* amorphous MgSiO3, reaction Mg-O + NH3 → Mg-NH2 + H-O of one molecule with one Mg-O bond, at one 2.19 Å bond picked as typical, with the attacked Mg bonded to 6 O, and the leaving O to 1 Si and 3 Mg at angles of 90°, 90° and 99° to the bond, at the transition state: r2SCAN+rVV10 (remark: a learned potential made the glass; other bonds change too; leaves out any barrier to the bond's final parting; a higher saddle may lie on the way) Bader atomic charge Q of the attacked magnesium centre 1.69 e, Bader effective charge of the departing O atom -1.57 e, QTAIM charge of the molecule's N atom -1.50 e, Bader effective charge of the H atom that undergoes transfer 0.63 e